1. a-Si3N4 with 4.3 NH2/nm² and 4.3 NH/nm², reaction N-H* + Hf(MeCp)2Me(OMe) → N-Hf(MeCp)2(OMe)* + CH4 (Hf(MeCp)2Me(OMe) = methoxo(methyl)bis(methylcyclopentadienyl)hafnium), supercell area of 1.16 nm²: optB88-vdW//r2SCAN+rVV10 (remark: not checked against measurements; its edge-sharing tetrahedra may be unusually reactive; one patch of a glass that a learned potential made; the slab has a lower form) E(adsorbed products) − E(separated reactants) -2.37 eV, ΔE_r for non-interacting reactants going to non-interacting products -2.14 eV, energy cost of desorbing the volatile by-product 0.22 eV